DFT results

At the LDA level, In₃LiP₂Te₂ (P-4m2) shows a calculated smallest direct gap of 0.760 eV.

According to OFR2, ZnSc₆S₂ (P-62c) (remark: doubtful: it includes the strain energy of another functional's geometry) has a formation energy of -0.85 eV per atom.